Computed values

We ran HSE06 on Ga₂SSe₂(010) in Cm, monoclinic (7.5 Å thin film) and found that its nearest-neighbor distance averaged over all atoms is 2.288 Å, its film thickness t from the outermost nuclear positions is 7.510 Å and its shortest nearest-neighbor distance is 2.187 Å.
We ran PBEsol on a (0001) surface slab of Y₄Ru₂Ag (approximately 8 Å thick, indexed in the ordered unit cell, with Er on the outermost Y sites) and found that its nearest-neighbor distance averaged over all atoms is 2.926 Å, its thickness excluding van der Waals radii is 6.066 Å and its nearest-neighbour distance from a substitution site to the rest of the slab is 3.033 Å.
When the (010) surface of CuCdGaS3 in Cm (5.7 Å film) is calculated with HSE06, the nearest-neighbor distance averaged over all atoms is 2.281 Å, the film thickness t from the outermost nuclear positions is 4.298 Å and the shortest nearest-neighbor distance is 2.178 Å.
We ran r2SCAN on NbVMo₃(001) in Cmcm, orthorhombic (8.8 Å thin film) and found that its nearest-neighbor distance averaged over all atoms is 2.615 Å, its film thickness t from the outermost nuclear positions is 6.792 Å and its shortest nearest-neighbor distance is 2.530 Å.
When Ta₃WC₃(11-20) in R3m, rhombohedral (6.1 Å thin film) is calculated with r2SCAN, the nearest-neighbor distance averaged over all atoms is 2.078 Å, the film thickness t from the outermost nuclear positions is 4.656 Å and the shortest nearest-neighbor distance is 2.020 Å.
We ran PBEsol on TiVInC(10-10) in P6₃mc, hexagonal (13.2 Å thin film) and found that its nearest-neighbor distance averaged over all atoms is 2.219 Å, its film thickness t from the outermost nuclear positions is 13.94 Å and its shortest nearest-neighbor distance is 1.952 Å.
We ran PBEsol on Cr₂GaN(11-20) in R3m, rhombohedral (8.5 Å thin film) (remark: doubtful) and found that its nearest-neighbor distance averaged over all atoms is 2.046 Å, its film thickness t from the outermost nuclear positions is 7.255 Å and its shortest nearest-neighbor distance is 1.816 Å.
We ran r2SCAN on YRe₄Si₂(001) in P4₂/mnm, tetragonal (4.1 Å thin film) and found that its nearest-neighbor distance averaged over all atoms is 2.476 Å, its film thickness t from the outermost nuclear positions is 2.322 Å and its shortest nearest-neighbor distance is 2.396 Å.
We ran HSE06 on K₂MgGeS₄(100) in C2, monoclinic (7.1 Å thin film) and found that its nearest-neighbor distance averaged over all atoms is 2.475 Å, its film thickness t from the outermost nuclear positions is 5.588 Å and its shortest nearest-neighbor distance is 2.202 Å.
When Ag₄Al₇(100) in C2/m, monoclinic (9.1 Å thin film) is calculated with r2SCAN, the nearest-neighbor distance averaged over all atoms is 2.699 Å, the film thickness t from the outermost nuclear positions is 7.861 Å and the shortest nearest-neighbor distance is 2.663 Å.
We ran r2SCAN on CaPtAs(11-20) in P-6m2, hexagonal (8.4 Å thin film) and found that its nearest-neighbor distance averaged over all atoms is 2.596 Å, its film thickness t from the outermost nuclear positions is 6.908 Å and its shortest nearest-neighbor distance is 2.375 Å.
When Sc₄PtNi₂Au(11-20) in R-3m, rhombohedral (11.4 Å thin film) is calculated with r2SCAN, the nearest-neighbor distance averaged over all atoms is 2.680 Å, the film thickness t from the outermost nuclear positions is 9.300 Å and the shortest nearest-neighbor distance is 2.524 Å.
We ran PBEsol on the (101) surface of Zr5RuFe4 in P4/mmm (9.3 Å film) and found that its nearest-neighbor distance averaged over all atoms is 2.629 Å, its film thickness t from the outermost nuclear positions is 8.570 Å and its shortest nearest-neighbor distance is 2.551 Å.
We ran r2SCAN+D3(BJ) on a two-dimensional structure of niobium disulfide in P-6m2, hexagonal (4-layer stack) and found that its nearest-neighbor distance averaged over all atoms is 2.472 Å, its thickness excluding van der Waals radii is 21.25 Å and its average spacing between adjacent layers is 6.045 Å.
When In₃Al₂P₅(100) in C2, monoclinic (18.1 Å thin film) is calculated with r2SCAN, the nearest-neighbor distance averaged over all atoms is 2.421 Å, the film thickness t from the outermost nuclear positions is 17.26 Å and the shortest nearest-neighbor distance is 2.282 Å.
We ran HSE06 on potassium difluoroiodate(100) in Pca2₁, orthorhombic (12.4 Å thin film) and found that its nearest-neighbor distance averaged over all atoms is 2.001 Å, its film thickness t from the outermost nuclear positions is 11.66 Å and its shortest nearest-neighbor distance is 1.764 Å.
We ran r2SCAN on LaIrAl₃(100) in I4mm, tetragonal (6.4 Å thin film) and found that its nearest-neighbor distance averaged over all atoms is 2.599 Å, its film thickness t from the outermost nuclear positions is 4.519 Å and its shortest nearest-neighbor distance is 2.414 Å.
We ran r2SCAN on CaZnSi(11-20) in P6₃/mmc, hexagonal (10.4 Å thin film) and found that its nearest-neighbor distance averaged over all atoms is 2.595 Å, its film thickness t from the outermost nuclear positions is 8.634 Å and its shortest nearest-neighbor distance is 2.318 Å.
We ran HSE06+D3 on a sheet of ZrGeSeTe3 in Cmc21 (2 layers) and found that its nearest-neighbor distance averaged over all atoms is 2.628 Å, its thickness excluding van der Waals radii is 16.29 Å and its average spacing between adjacent layers is 8.677 Å.
When ScAgTe₂(11-20) in P-3m1, trigonal (10.4 Å thin film) is calculated with HSE06, the nearest-neighbor distance averaged over all atoms is 2.833 Å, the film thickness t from the outermost nuclear positions is 9.054 Å and the shortest nearest-neighbor distance is 2.771 Å.
When NbW₄Mo₂(100) in Fmm2, orthorhombic (7.9 Å thin film) is calculated with r2SCAN, the nearest-neighbor distance averaged over all atoms is 2.571 Å, the film thickness t from the outermost nuclear positions is 6.348 Å and the shortest nearest-neighbor distance is 2.478 Å.
We ran PBEsol on MnRhAs(11-20) in P6₃mc, hexagonal (8.1 Å thin film) and found that its nearest-neighbor distance averaged over all atoms is 2.436 Å, its film thickness t from the outermost nuclear positions is 6.491 Å and its shortest nearest-neighbor distance is 2.405 Å.
When La₄AuBr₅(010) in C2/m, monoclinic (8.1 Å thin film) is calculated with r2SCAN, the nearest-neighbor distance averaged over all atoms is 2.953 Å, the film thickness t from the outermost nuclear positions is 6.825 Å and the shortest nearest-neighbor distance is 2.831 Å.
When the (001) surface of CdTe in Pnma (7.7 Å film) is calculated with HSE06, the nearest-neighbor distance averaged over all atoms is 2.782 Å, the film thickness t from the outermost nuclear positions is 5.706 Å and the shortest nearest-neighbor distance is 2.727 Å.
When Sc₃Hf₄Zr₄(110) in Immm, orthorhombic (7.7 Å thin film) is calculated with r2SCAN, the nearest-neighbor distance averaged over all atoms is 3.063 Å, the film thickness t from the outermost nuclear positions is 5.541 Å and the shortest nearest-neighbor distance is 3.004 Å.
When Fe₂Co₃Pt₄(001) in C2/m, monoclinic (22.5 Å thin film) is calculated with PBEsol, the nearest-neighbor distance averaged over all atoms is 2.533 Å, the film thickness t from the outermost nuclear positions is 21.21 Å and the shortest nearest-neighbor distance is 2.451 Å.
We ran PBEsol on Fe₈Co₂Si(100) in C2/m, monoclinic (6.9 Å thin film) and found that its nearest-neighbor distance averaged over all atoms is 2.374 Å, its film thickness t from the outermost nuclear positions is 5.951 Å and its shortest nearest-neighbor distance is 2.324 Å.
When Ca₄AgCuN₂(010) in Amm2, orthorhombic (5.3 Å thin film) is calculated with r2SCAN, the nearest-neighbor distance averaged over all atoms is 2.358 Å, the film thickness t from the outermost nuclear positions is 3.776 Å and the shortest nearest-neighbor distance is 2.209 Å.
We ran r2SCAN on the (100) surface of VMoTaO6 in P-421m (4.8 Å film) and found that its nearest-neighbor distance averaged over all atoms is 1.847 Å, its film thickness t from the outermost nuclear positions is 4.912 Å and its shortest nearest-neighbor distance is 1.781 Å.
We ran r2SCAN on the (100) surface of Hf3CoGe2 in Pnma (15.8 Å film) and found that its nearest-neighbor distance averaged over all atoms is 2.506 Å, its film thickness t from the outermost nuclear positions is 15.66 Å and its shortest nearest-neighbor distance is 2.359 Å.
When the (10-11) surface of MgSnP in R-3m (7.6 Å film) is calculated with r2SCAN, the nearest-neighbor distance averaged over all atoms is 2.487 Å, the film thickness t from the outermost nuclear positions is 6.797 Å and the shortest nearest-neighbor distance is 2.457 Å.
We ran PBEsol on ZrRh₂(100) in Pnma, orthorhombic (8.3 Å thin film) and found that its nearest-neighbor distance averaged over all atoms is 2.631 Å, its film thickness t from the outermost nuclear positions is 7.002 Å and its shortest nearest-neighbor distance is 2.566 Å.